First-principles data

With r²SCAN+rVV10, we obtain for the reaction CH3* + H* → CH4(g) (recombinative desorption) at neighbouring atoms of two dimers in one row (Ge-CH3 and Ge-H) on otherwise H-terminated Ge(001)-(2×1) (2.56 nm² surface cell) a d(C–H) at the TS (bond formed) of 1.43 Å, a d(Ge–C) at the TS (bond cleaved) of 2.24 Å, a d(Ge–H) at the TS (bond cleaved) of 1.91 Å and a lower bound on the imaginary vibrational wavenumber of the transition state of 1293 cm⁻¹.

Calculations on the reaction CH3* + H* → CH4(g) (recombinative desorption) at two bonded surface atoms (In-CH3 and Sb-H) on InSb (110) surface, otherwise clean (1.80 nm² surface cell) with r²SCAN+rVV10 yield a d(C–H) at the TS (bond formed) of 1.66 Å, a d(In–C) at the TS (bond cleaved) of 2.35 Å, a d(Sb–H) at the TS (bond cleaved) of 2.00 Å and a lower bound on the imaginary vibrational wavenumber of the transition state of 1140 cm⁻¹.